substitutional As at a top-layer Si site of the Si-terminated TaSi<sub>2</sub>(10-12) surface by rev-vdW-DF2 -> perpendicular height of arsenic measured from the outermost atoms of the clean surface 0.14 Å, As displacement from the ideal lattice site 0.15 Å, nearest-neighbor As–Si distance 2.61 Å, nearest-neighbor As–Ta distance 2.70 Å, As Bader charge -0.65 e, largest shift in a host atom's position 0.04 Å
gas-phase reaction Mo(CO)5 + cyclo[NHSiH2NHSiH2] → MoH(cyclo[NSiH2NHSiH2])(CO)5, second reactant: a molecular model of a silazane ring of two Si; surface modeled: silicon nitride by transition-state theory with Eckart tunneling on ωB97M-V//ωB97X-D3(BJ) (remark: not checked against measurements; a structure keeps a stray imaginary mode) -> log10 of the reaction efficiency k/k<sub>coll</sub> at 100 °C in the high-pressure limit -16.1, log10 of the reaction efficiency k/k<sub>coll</sub> at 200 °C in the high-pressure limit -13.8, log10 of the reaction efficiency k/k<sub>coll</sub> at 300 °C in the high-pressure limit -12.3, log10 of the reaction efficiency k/k<sub>coll</sub> at 400 °C in the high-pressure limit -11.3
B⁺ + S dissociation channel of isolated BS⁺ by ωB97M-V//ωB97X-D3(BJ) (remark: not checked against measurements) -> dissociation energy D_0 2.93 eV
amorphous indium gallium zinc oxide with an atomic ratio of In:Ga:Zn = 1:3:6, Zn atom (bonded to 4 O; 2.92 Å from the defect) at interstitial H (charge +1; as a hydroxyl; nearest metals Zn at 2.5 Å, Zn at 2.7 Å, In at 2.7 Å, Zn at 2.7 Å and Ga at 2.8 Å) by r2SCAN (remark: not checked against measurements; a learned potential made the glass; includes a lasting rearrangement of the glass; without the cell's charged background, about 0.2 eV higher per unit of positive charge; with the core hole its sign may differ) -> initial-state Zn 1s core-level shift (CLS) from the mean Zn binding energy in the defect-free film -0.01 eV, initial-state Zn 1s core-level binding energy shift relative to the same atom in the defect-free structure 0.18 eV
reactant complex of the gas-phase protolysis Al(N(CH3)2)3 + CH3OH → Al(N(CH3)2)2(CH3O) + HN(CH3)2, multiplicity = 1 by ωB97X-D3(BJ) -> distance between the H and N atoms that become bonded in the reaction 2.60 Å, hydrogen-nitrogen bond order from Mayer analysis for the bond that the reaction forms 0.00
SiO<sub>2</sub> on strained Si<sub>0.5</sub>Ge<sub>0.5</sub>(001) lattice-matched in plane to Si, Si atom (bonded to 1 H at 1.46 Å, 1 O at 1.64 Å, 1 Si at 2.34 Å and 1 Ge at 2.36 Å; 0.7 Å into the Si0.5Ge0.5 from the interface) in a stack by r²SCAN ΔSCF on HSE06 geometries (remark: atoms' shifts narrowly missed their lab check; one small model of the interface; the alloy is an ordered stand-in; the frozen core made Si's shifts 12% too large in test molecules) -> ΔBE(Si 2p) vs. the Si<sub>0.5</sub>Ge<sub>0.5</sub> interior mean 0.95 eV
the reaction Ni(CH2CHCH2)(CH2CHCH)* → Ni(CH2CHCH2)* + CH2CHCH* on Ni(111) by rev-vdW-DF2 (remark: this method puts whole depositions too far uphill) -> ΔE<sub>r</sub> (each adsorbed species calculated separately) 0.31 eV
a-Al<sub>2</sub>O<sub>3</sub> (7.2 OH/nm²), MoO2Cl2 adsorbed on a full inhibitor layer of acetylacetone (enol) (bound by Hacac + OH* → C5H7O2* + H2O; 3.6 per nm²), cell footprint 1.11 nm² by r²SCAN+rVV10 (remark: one patch of a glass that a learned potential made; the slab has a lower form) -> shortest distance from the molecule's Mo to an inhibitor's H 3.18 Å, height of the precursor Mo atom above the topmost heavy atom of the undisturbed layer 1.3 Å, net QTAIM (Bader) charge of the adsorbed species -0.10 e
the reaction N2* → 2 N* on Rh(111) precovered with 7.9 NH per nm², 1.01 nm² cell by optB88-vdW//rev-vdW-DF2 (remark: the same calculation in rev-vdW-DF2 missed its lab check on clean surfaces' barriers; the layer rearranges into a higher form than its reference, and a lower one may exist) -> E<sub>a</sub> from the adsorbed reactant 3.57 eV, activation barrier for the back reaction starting from separately adsorbed products 1.72 eV, transition-state level on the energy profile, with the gas-phase reactant as zero 3.33 eV, change in transition-state energy from the clean surface, with both energies relative to the gas 1.63 eV
reaction MoCp(CO)2(NO)* → MoCp(CO)(NO)* + CO* on Mo(110) precovered with 11.4 O per nm², 1.75 nm² of surface per periodic cell by r²SCAN+rVV10//rev-vdW-DF2 (remark: the same calculation in rev-vdW-DF2 missed its lab check on clean surfaces' barriers; the layer rearranges into a higher form than its reference, and a lower one may exist; the layer has a lower arrangement that the search missed; the barrier may be too high, as the path starts above the reactants' lowest state) -> E<sub>a</sub> from the adsorbed reactant 1.12 eV, activation barrier for the back reaction starting from separately adsorbed products 2.03 eV
bare (0001)-oriented cobalt surface, ordered monolayer of the phosphonic acid C4H11O3P (R-PO(OH)2 → RPO3H* + ½ H2, R = butyl), packing density 4.76 molecules/nm², 1 per supercell by BEEF-vdW on rev-vdW-DF2 geometries (remark: not checked against measurements) -> grafting energy per molecule from the vapour onto the ungrafted surface (favourable when negative) -1.37 eV, bare-substrate work function 5.14 eV
a free-standing (010) film of 6 cation layers cut from monoclinic (P21/c) Hf0.5Zr0.5O2, Hf and Zr in alternate planes, with 2 HCl taken up on each face per 27 Å² cell by HSE06 on r²SCAN+rVV10 geometries (remark: not checked against measurements; sensitive to the arrangement of H; the k-mesh can miss a band edge) -> mean IE of the two faces 8.51 eV, mean electron affinity of the two faces 3.85 eV, calculated E<sub>g</sub> (counting any surface states) 4.66 eV